Computed values

| formula | system | experimental value | method | remark | result |
|---|---|---|---|---|---|
| nitrogen replacing germanium or silicon at the interface of CoSi2(001) on Si0.5Ge0.5(001) | 1.62×10¹⁴ per cm² | - | r2SCAN | another sort of site lies lower; an idealized interface; this method failed its lab check | dopant-induced shift of the electron Schottky barrier 0.02 eV |
| P6/mmm TaB2(10-12) on P-1 Fe3Al2Si3(001) | - | - | r2SCAN+rVV10 with HSE06 band edges | this method failed a lab check: a barrier's change between two metals on one substrate | Ec − EF at the interface 0.77 eV; EF − Ev at the interface 0.23 eV |
| I4/mcm W5Si3(110) on F-43m AlSb(110) | - | - | r2SCAN+rVV10 | this method failed a lab check: work of separation | work of interfacial separation 2.39 J m⁻² |
| Pm-3m LuPd(110) on I41/amd CaCrO4(110) | - | - | r2SCAN+rVV10 with HSE06 band edges | this method failed a lab check: a barrier's change between two metals on one substrate | Ec − EF at the interface 0.30 eV; EF − Ev at the interface 3.26 eV |
| Pt(111) [Fm-3m]/ZnS(0001)A [P6_3mc] [4H polytype] stack | - | Pt on ZnS: Schottky barrier for electrons = 1.84 eV (300 K, n-type; average where reported values spread) | r2SCAN+rVV10 with HSE06 band edges | this method failed a lab check: a barrier's change between two metals on one substrate | Ec − EF at the interface 2.30 eV; EF − Ev at the interface 1.14 eV |
| film of amorphous Al0.7Ti0.3O1.65 on 4H-SiC | - | - | dielectric-dependent PBE0 | a learned potential made the glass | calculated energy gap of the insulator 6.059 eV |
| ScNiSi on top of CdZnTe2(001) | - | - | r2SCAN | - | interfacial energy per unit area (γ_int) 0.15 J m⁻² |
| MgS(100) [Fm-3m]/BaWO4(001) [I4_1/a] interface | - | - | r2SCAN+rVV10 | - | work of interfacial separation 0.60 J m⁻²; shortest distance across the interface 2.06 angstrom; interfacial dipole 0.84 eV |
| Sb2Se3(101) [Pnma]/YSF(10-10) [P6_3/mmc] | - | - | r2SCAN+rVV10 with HSE06 band edges | - | valence band lineup (Sb2Se3 measured from YSF) 1.14 eV; conduction band lineup (Sb2Se3 measured from YSF) -1.05 eV |
| amorphous HfO2 covered by Rh3Mo | - | - | r2SCAN | a learned potential made the glass | work function of the separated electrode 4.442 eV; unrelaxed W_sep 1.865 J m⁻² |
| α-FeSi2 on top of GaN(000-1) | - | - | r2SCAN | - | interfacial energy per unit area (γ_int) 1.07 J m⁻² |
| amorphous HfSiO4 covered by largely disordered CuY, interfacial oxygen 4.5 nm⁻² | - | - | r2SCAN | a learned potential made the glass; this method failed its lab check | effective work function (EWF) 3.879 eV |